| crystal | space group | case | functional | remark | mean electron effective mass [m_e] |
|---|---|---|---|---|---|
| SrTeWO6 | P3 | - | r²SCAN | doubtful: two programs disagree under PBEsol | 2.04 |
| Ga2SSeTe | Cm | - | r²SCAN | - | 0.22 |
| BaCF | C2/m | +1.5% [100]/[010] shear strain | HSE | doubtful | 0.86 |
| AgNaI6 | P-1 | (001)-plane biaxial strain: +1.5%, cell clamped out of plane | GLLB-SC | - | 1.10 |
| C18H12N4 | P-1 | (001)-plane biaxial strain: +3%, cell clamped out of plane | r2SCAN+rVV10 | doubtful | 1.62 |
| W2TiS8 | P-3m1 | - | r2SCAN+D3(BJ) | - | 1.03 |
| Nb2LiNaS4 | P-3m1 | - | GGA-PBEsol | - | 0.56 |
| BaMg2Si2O7 | C2/c | +1% uniaxial strain along [100] | r²SCAN | - | 0.43 |
| Ba3SSe2 | Immm | +3% shear strain between [001] and [100] | TASK | doubtful | 0.43 |
| PoAsBr | P3m1 | - | r2SCAN+rVV10 | - | 0.19 |
| N | Immm | - | rev-vdW-DF2 | - | 2.03 |
| Zn2Cd5S6Se | R3m | uniaxial [0001] strain of -2% | r²SCAN | - | 0.16 |
| C14H9I | Pnma | under 6 GPa pressure | LDA | - | 0.71 |
| C28H16N2 | C2/c | +2.4% [010]/[001] shear strain | r2SCAN+D3(BJ) | doubtful | 4.14 |
| SnMg4Te4Se | Cm | - | GGA-PBEsol | doubtful | 0.80 |
| HfZnO3 | R3c | - | HSE | - | 0.40 |